DFT results

Formula	Space group	Method	Formation energy [eV/atom]
In4GaB3Al2Sb10	C2	PET-OMat-S (machine-learned potential)	0.15